Simulation summary

Q: What does r²SCAN with independent particles and G0W0's gap, at long wavelengths give for Sn₂OF₂ [C2/m, no. 12] (gap: G0W0, wavelength: 589, thickness: 500)?
A: The static refractive index in the independent-particle approximation is 1.94 and the IPA birefringence Δn(0) in the static limit is 0.131.

Task: estimate the r²SCAN+D4 with independent particles and r²SCAN+D4's gap, at long wavelengths result for SbSI [P3m1, no. 156] (gap: own, wavelength: 589, thickness: 500).
Answer: static refractive index in the independent-particle approximation 3.36 and IPA birefringence Δn(0) in the static limit 0.386
Experiment gives SbSI (phase not stated) a refractive index of 2.7 (least principal value).

Task: estimate the r²SCAN+rVV10 with independent particles and HSE06's gap, at long wavelengths result for NaNbTe₂ [P6₃/mmc, no. 194] (gap: HSE06, wavelength: 1064, thickness: 500).
Answer: static refractive index in the independent-particle approximation 3.66 and IPA birefringence Δn(0) in the static limit 0.859

Task: estimate the r²SCAN with independent particles and HSE06's gap, at long wavelengths result for Ag5Au3S4 [R-3m] (gap: HSE06, wavelength: 800, thickness: 500).
Answer: static refractive index in the independent-particle approximation 2.93 and IPA birefringence Δn(0) in the static limit 0.014

Q: What does r²SCAN+rVV10 with independent particles and HSE06's gap, at long wavelengths give for LiSrP [Pnma] (gap: HSE06, wavelength: 589, thickness: 500)?
A: The static refractive index in the independent-particle approximation is 2.66 and the IPA birefringence Δn(0) in the static limit is 0.040.

Task: estimate the r²SCAN with independent particles and HSE06's gap, at long wavelengths result for Rb(AsF3)(BF4) [P213] (gap: HSE06, wavelength: 193, thickness: 500).
Answer: static refractive index in the independent-particle approximation 1.42 and IPA birefringence Δn(0) in the static limit 0.000